DFT results

Pd₂S₃ in No. 63; r2SCAN+rVV10 shifted to the HSE06 gap; RI at 589 nm (along a) 5.31; refractive index n along [010] at λ = 589 nm 4.01; index of refraction for c-polarized light (589 nm) 4.75
Ni₆Pd₅Pt in No. 71; DFT (r2SCAN); nearest-neighbour Ni–Pt distance 2.60 Å; nearest-neighbour Ni–Pd distance 2.61 Å
SrCeI4 in C2/c; r2SCAN+U; magnetic moment 0.0 Bohr magnetons per atom
C₉H₁₄O₂ in No. 4; r2SCAN+rVV10; number of electrons in occupied 2p states per C atom 2.8; occupied C 2p band center relative to the valence band maximum -4.47 eV; number of electrons in occupied 1s states per H atom 0.7; occupied H 1s band center relative to the valence band maximum -4.85 eV; number of electrons in occupied 2p states per O atom 4.7; occupied O 2p band center relative to the valence band maximum -3.74 eV
Ca₂Ni₃CuSb₄ in No. 115; DFT (r2SCAN); hyperbolic spectral bandwidth Δ(ħω) 0.00 eV; average interband ε₂ between 800 and 2500 nm 27
CaAuBi in No. 186; r2SCAN+rVV10; CIELAB lightness L* 77; a* 1; b* value -5; chroma (C*_ab) 5
SrCu2In3 in P6/mmm; DFT (r2SCAN); avg. Bader vol. (Sr) 20.6 Å³; avg. Bader vol. (Cu) 18.0 Å³; avg. Bader vol. (In) 25.2 Å³
ScTi₃Sn₂C₂ in No. 156; DFT (r2SCAN); reflectance (λ = 450 nm) 46 %; reflectance (λ = 550 nm) 51 %; reflectance (λ = 633 nm) 51 %; reflectance (λ = 650 nm) 51 %
Ca3NiCu3 in C2/m; DFT (r2SCAN); avg. Bader vol. (Ca) 15.5 Å³; avg. Bader vol. (Ni) 21.2 Å³; avg. Bader vol. (Cu) 26.6 Å³
ZrAgAu in No. 11; DFT (r2SCAN); mean atoms-in-molecules (AIM) charge on Zr 1.59 e; mean atoms-in-molecules (AIM) charge on Ag -0.46 e; mean atoms-in-molecules (AIM) charge on Au -1.13 e
NbFePt₃ in No. 15; DFT (r2SCAN); Nb-projected spin moment magnitude from a calculation with spin-orbit coupling 0.20 μB; Fe-projected spin moment magnitude from a calculation with spin-orbit coupling 3.17 μB; total m_s (with SOC) 3.16 μB per formula unit
Ba₃NiRu₂O₉ in No. 164; r2SCAN+U; number of electrons in occupied 2p states per O atom 5.1; occupied O 2p band center relative to the valence band maximum -2.80 eV
La₄MnOS₆ in No. 186; hybrid DFT (HSE06); computed band gap 3.1 eV
HgTc₂O₈ in No. 164; r2SCAN+rVV10; electron DOS mass m_de 9.6 mₑ; conduction band effective density of states N_c at room temperature 7.5e+20 cm⁻³; gap to the next-higher conduction band 0.09 eV; valence-band hole effective mass 3.0 mₑ; hole density-of-states effective mass 7.2 mₑ; N_v at room temperature 4.9e+20 cm⁻³
MgPtAu₂ in No. 123; DFT (r2SCAN); cell volume per atom 16 Å^3/atom
BaSnO₂ in No. 14; DFT (r2SCAN); avg. Bader vol. (Ba) 24.7 Å³; avg. Bader vol. (Sn) 23.2 Å³; avg. Bader vol. (O) 15.7 Å³
NH₄TiOF₃ in No. 28; r2SCAN+rVV10 shifted to the HSE06 gap; long-wavelength refractive index 1.74; high-frequency dielectric constant 3.03; refractive index at 589 nm 1.78; Δn (long-wavelength limit) 0.368; 589 nm birefringence 0.429; Abbe number 24
La4N2S3 in C2/m; r2SCAN+rVV10; bulk modulus 61 GPa
Sc₄MoSi₃ in No. 140; DFT (r2SCAN); Sc 3d partial density of states at the Fermi level per eV per Sc atom 0.90; Mo 4d partial density of states at the Fermi level per eV per Mo atom 1.03; Si 3p partial density of states at the Fermi level per eV per Si atom 0.14
YNiAs2 in P4/nmm; DFT (r2SCAN); E_form -1.0 eV/atom
SrLaMnFeO₆ in No. 8; hybrid DFT (HSE06); computed E_g (direct) 3.15 eV
NiAs-type aluminum arsenide in No. 194; DFT (r2SCAN); reflectance (λ = 450 nm) 47 %; reflectance (λ = 550 nm) 56 %; reflectance (λ = 633 nm) 55 %; reflectance (λ = 650 nm) 53 %
Cu2FeGeS4 in I-4; r2SCAN shifted to the HSE06 gap; index of refraction at 589 nm for light polarized perpendicular to the c-axis 3.41; index of refraction for c-polarized light (589 nm) 3.26
ZnIn₈Bi₂ in No. 71; DFT (r2SCAN) (remark: metallic, and in good metals electrons carry most of the heat); bulk modulus divided by modulus of rigidity 4.56; longitudinal wave speed c_L 2.56 km s⁻¹; transverse acoustic velocity 1.05 km s⁻¹; average sound velocity 1.19 km s⁻¹; Debye temperature 118 K; minimal lattice thermal conductivity (k_min) 0.29 W/(m K)